Calculated properties

HfO2 (Pca21), Ta on Hf's site, charge -1, spin 1, about C1 symmetry, nucleus: O with 2 Hf at 2.01 to 2.07 Å and 1 Ta at 2.18 Å, 2.18 Å from the atom with the most spin | hybrid DFT (HSE06) (remark: the electron may be partly the host's own) | oxygen-17 hyperfine interaction tensor eigenvalue closest to zero 0.61 MHz | ¹⁷O principal hyperfine coupling constant (middle by magnitude) -1.61 MHz | principal component of A(¹⁷O) with the largest absolute value 3.82 MHz | core contribution to the ¹⁷O Fermi contact term 0.67 MHz
β-Ga2O3 (C2/m), Ca on Ga's site next to Sn on Ga's site, charge +1, spin 1/2, on the Ga site with 6 O at a mean 2.00 Å and the Ga site with 6 O at a mean 2.00 Å, about C1 symmetry, nucleus: O with 3 Ga at 1.84 to 1.97 Å, 2.78 Å from the atom with the most spin | hybrid DFT (HSE06) | oxygen-17 hyperfine interaction tensor eigenvalue closest to zero -2.18 MHz | ¹⁷O principal hyperfine coupling constant (middle by magnitude) -2.46 MHz | principal component of A(¹⁷O) with the largest absolute value -38.4 MHz | core contribution to the ¹⁷O Fermi contact term 10.0 MHz
α-alumina, point defect Rh_Al, charge -3, spin 1/2, about C1 symmetry, nucleus: O with 4 Al at 1.85 to 2.00 Å, 2.97 Å from the atom with the most spin | hybrid DFT (HSE06) (remark: this charge is never the stable one) | oxygen-17 hyperfine interaction tensor eigenvalue closest to zero -13.9 MHz | ¹⁷O principal hyperfine coupling constant (middle by magnitude) -14.0 MHz | principal component of A(¹⁷O) with the largest absolute value -21.4 MHz | core contribution to the ¹⁷O Fermi contact term 1.49 MHz
m-zirconia, Y_Zr–N_O pair, charge +1, spin 1/2, on the O site with 3 Zr at a mean 2.09 Å, about C1 symmetry, nucleus: O with 1 N at 1.38 Å and 3 Zr at 2.29 to 2.32 Å, 1.38 Å from the atom with the most spin | hybrid DFT (HSE06) | oxygen-17 hyperfine interaction tensor eigenvalue closest to zero 8.11 MHz | ¹⁷O principal hyperfine coupling constant (middle by magnitude) 11.9 MHz | principal component of A(¹⁷O) with the largest absolute value -59.9 MHz | core contribution to the ¹⁷O Fermi contact term 17.3 MHz
quartz (silica) (#154), S_O–Al_Si pair, charge 0, spin 1/2, about C1 symmetry, nucleus: O with 2 Si at 1.62 Å, 3.11 Å from the atom with the most spin | hybrid DFT (HSE06) | oxygen-17 hyperfine interaction tensor eigenvalue closest to zero -7.44 MHz | ¹⁷O principal hyperfine coupling constant (middle by magnitude) -7.46 MHz | principal component of A(¹⁷O) with the largest absolute value -16.9 MHz | core contribution to the ¹⁷O Fermi contact term 2.25 MHz
antiferrodistortive strontium titanate, Sc_Ti–Na_Sr pair, charge -1, spin 1/2, about C1 symmetry, nucleus: O with 1 Ti at 1.88 Å, 1 Sc at 2.06 Å, 1 Na at 2.70 Å and 2 Sr at 2.70 to 2.87 Å, 2.53 Å from the atom with the most spin | hybrid DFT (HSE06) (remark: this charge is never the stable one; some of the distortion may be the host's own) | oxygen-17 hyperfine interaction tensor eigenvalue closest to zero 0.13 MHz | ¹⁷O principal hyperfine coupling constant (middle by magnitude) 0.82 MHz | principal component of A(¹⁷O) with the largest absolute value -69.4 MHz | core contribution to the ¹⁷O Fermi contact term 20.3 MHz
hexagonal La2O3 (P-3m1), Ge on La's site next to interstitial H, charge +1, spin 1/2, about Cs symmetry, nucleus: O with 1 Ge at 1.88 Å and 3 La at 2.52 to 2.60 Å, 1.88 Å from the atom with the most spin | hybrid DFT (HSE06) (remark: this charge is never the stable one) | oxygen-17 hyperfine interaction tensor eigenvalue closest to zero -70.2 MHz | ¹⁷O principal hyperfine coupling constant (middle by magnitude) -70.7 MHz | principal component of A(¹⁷O) with the largest absolute value -124 MHz | core contribution to the ¹⁷O Fermi contact term 14.0 MHz
ordered Hf0.5Zr0.5O2 (#7), Si_Hf–C_O pair, polar orthorhombic phase, Hf and Zr in alternate (001) planes, charge +1, spin 1/2, on the O site with 2 Hf and 1 Zr at a mean 2.11 Å, about C1 symmetry, nucleus: O with 1 Si at 1.66 Å and 2 Zr at 2.10 to 2.20 Å, 2.76 Å from the atom with the most spin | hybrid DFT (HSE06) | oxygen-17 hyperfine interaction tensor eigenvalue closest to zero -7.90 MHz | ¹⁷O principal hyperfine coupling constant (middle by magnitude) -8.01 MHz | principal component of A(¹⁷O) with the largest absolute value -20.5 MHz | core contribution to the ¹⁷O Fermi contact term 3.06 MHz
bixbyite indium oxide (#206), H_i–C_O pair, charge 0, spin 1/2, about C1 symmetry, nucleus: O with 4 In at 2.18 to 2.25 Å and 1 H at 2.19 Å, 2.83 Å from the atom with the most spin | hybrid DFT (HSE06) (remark: this charge is never the stable one) | oxygen-17 hyperfine interaction tensor eigenvalue closest to zero -8.70 MHz | ¹⁷O principal hyperfine coupling constant (middle by magnitude) -8.73 MHz | principal component of A(¹⁷O) with the largest absolute value -26.3 MHz | core contribution to the ¹⁷O Fermi contact term 4.59 MHz
MgO (Fm-3m), Ti on Mg's site next to a vacancy of O, charge 0, spin 1, about C4v symmetry, nucleus: O with 5 Mg at 2.08 to 2.12 Å and 1 Ti at 2.14 Å, 2.14 Å from the atom with the most spin, mean of 4 alike | hybrid DFT (HSE06) | oxygen-17 hyperfine interaction tensor eigenvalue closest to zero 1.64 MHz | ¹⁷O principal hyperfine coupling constant (middle by magnitude) 2.26 MHz | principal component of A(¹⁷O) with the largest absolute value -5.61 MHz | core contribution to the ¹⁷O Fermi contact term 1.06 MHz
zincblende gallium phosphide, V_Ga–O_P pair, charge -1, spin 1/2, about C1 symmetry, nucleus: O with 3 Ga at 1.99 Å, part of the defect, 4.23 Å from the atom with the most spin | hybrid DFT (HSE06) | oxygen-17 hyperfine interaction tensor eigenvalue closest to zero -0.13 MHz | ¹⁷O principal hyperfine coupling constant (middle by magnitude) 0.39 MHz | principal component of A(¹⁷O) with the largest absolute value 0.59 MHz | core contribution to the ¹⁷O Fermi contact term 0.17 MHz
rutile titanium dioxide, F_O–F_O pair, charge 0, spin 1, about C2 symmetry, nucleus: O with 3 Ti at 1.89 to 2.03 Å, 2.03 Å from the atom with the most spin, mean of 2 alike | hybrid DFT (HSE06) | oxygen-17 hyperfine interaction tensor eigenvalue closest to zero 0.52 MHz | ¹⁷O principal hyperfine coupling constant (middle by magnitude) 3.65 MHz | principal component of A(¹⁷O) with the largest absolute value 4.36 MHz | core contribution to the ¹⁷O Fermi contact term -0.59 MHz